Calculated properties

crystal  system  theory  remark  net atomic charge on the attacked Sr (Bader) [e]  net Bader charge on the departing O [e]  Bader charge of the molecule's attacking hydrogen [e]  atoms-in-molecules (AIM) net charge of the transferred hydrogen [e]
amorphous SrTiO3  reaction Sr-O + H2 → Sr-H + H-O of one molecule with one Sr-O bond, at one 2.36 Å bond picked as typical, with the attacked Sr bonded to 8 O, and the leaving O to 1 Ti and 3 Sr at angles of 102°, 110° and 118° to the bond, in the product  r²SCAN+rVV10  a learned potential made the glass; other bonds change too; reducing the cations instead may be far more favourable; the attacked bond doesn't fully break  1.60  -1.33  -0.71  0.61